1. rhombohedral Ta₃TiVC₅ (No. 160): HSE D(E) averaged from about 0.4 eV below to about 0.4 eV above EF 0.271 states/eV per atom
2. tetragonal MnGaGe (No. 129), copper substitutional on germanium, 1 in every 8 substituted: WC D(E) averaged from about 0.4 eV below to about 0.4 eV above EF 0.421 states/eV per atom, spin polarization ratio near the Fermi energy -17.09 %, maximum spin magnetic moment on a single atom 2.109 μB
3. hexagonal Te₂Se (No. 186), atomically thin sheet, thickness 1 layer: rVV10 me* 0.10 m₀
4. triclinic Hf₄TaSe₁₀ (No. 2), titanium substitutional on hafnium (site 1 of 2), 1 in every 8 substituted: r²SCAN+D3(BJ) substitution energy E_sub 0.78 eV